With a search for surface states (r2SCAN+rVV10), we obtain for Al2SbAs (space group P-4m2) (remark: may differ on a face or cut of like energy) a calculated extent of unoccupied surface states into the band gap of 0.09 eV, a calculated intrusion of filled surface bands into the bulk gap of 0.01 eV and a calculated energy range of the band gap covered by surface states of 0.09 eV. With a search for surface states (r2SCAN), we obtain for tetragonal silver indium sulfide (remark: may differ on a face or cut of like energy) a calculated extent of unoccupied surface states into the band gap of 0.00 eV, a calculated intrusion of filled surface bands into the bulk gap of 0.00 eV and a calculated energy range of the band gap covered by surface states of 0.00 eV. With a search for surface states (r2SCAN), we obtain for ordered CdSe0.2S0.8 (space group R3m) a calculated extent of unoccupied surface states into the band gap of 0.00 eV, a calculated intrusion of filled surface bands into the bulk gap of 0.00 eV and a calculated energy range of the band gap covered by surface states of 0.00 eV. Calculations on Mg2Ge3O8 (space group C2/m) with a search for surface states (r2SCAN) yield a calculated extent of unoccupied surface states into the band gap of 0.00 eV, a calculated intrusion of filled surface bands into the bulk gap of 0.12 eV and a calculated energy range of the band gap covered by surface states of 0.12 eV. With a search for surface states (r2SCAN), we obtain for wurtzite-stannite copper zinc germanium sulfide (space group Pmn21) a calculated extent of unoccupied surface states into the band gap of 0.00 eV, a calculated intrusion of filled surface bands into the bulk gap of 0.00 eV and a calculated energy range of the band gap covered by surface states of 0.00 eV. With a search for surface states (r2SCAN), we obtain for AgZnInTe3 (space group Cm) (remark: may differ on a face or cut of like energy; a narrow gap among heavy atoms, without spin-orbit coupling) a calculated extent of unoccupied surface states into the band gap of 0.00 eV, a calculated intrusion of filled surface bands into the bulk gap of 0.00 eV and a calculated energy range of the band gap covered by surface states of 0.00 eV. Calculations on barium ditelluride (space group I4/mcm) with a search for surface states (r2SCAN+rVV10) (remark: may differ on a face or cut of like energy) yield a calculated extent of unoccupied surface states into the band gap of 0.02 eV, a calculated intrusion of filled surface bands into the bulk gap of 0.00 eV and a calculated energy range of the band gap covered by surface states of 0.02 eV. With a search for surface states (r2SCAN+rVV10), we obtain for TlYTe4 (space group P4/nbm) (remark: a narrow gap among heavy atoms, without spin-orbit coupling) a calculated extent of unoccupied surface states into the band gap of 0.00 eV, a calculated intrusion of filled surface bands into the bulk gap of 0.02 eV and a calculated energy range of the band gap covered by surface states of 0.02 eV. With a search for surface states (r2SCAN), we obtain for β-NaFeO2-type cadmium germanium nitride (remark: may differ on a face or cut of like energy) a calculated extent of unoccupied surface states into the band gap of 0.00 eV, a calculated intrusion of filled surface bands into the bulk gap of 0.59 eV and a calculated energy range of the band gap covered by surface states of 0.59 eV. With a search for surface states (r2SCAN), we obtain for PrB2O4Cl (space group P-1) (remark: 4f levels left out) a calculated extent of unoccupied surface states into the band gap of 0.12 eV, a calculated intrusion of filled surface bands into the bulk gap of 0.04 eV and a calculated energy range of the band gap covered by surface states of 0.16 eV. With a search for surface states (r2SCAN+rVV10), we obtain for stannite CuZn2GaS4 (remark: may differ on a face or cut of like energy) a calculated extent of unoccupied surface states into the band gap of 0.00 eV, a calculated intrusion of filled surface bands into the bulk gap of 0.02 eV and a calculated energy range of the band gap covered by surface states of 0.02 eV. Calculations on Ga2GeTe (space group I-42d) with a search for surface states (r2SCAN) yield a calculated extent of unoccupied surface states into the band gap of 0.00 eV, a calculated intrusion of filled surface bands into the bulk gap of 0.00 eV and a calculated energy range of the band gap covered by surface states of 0.00 eV.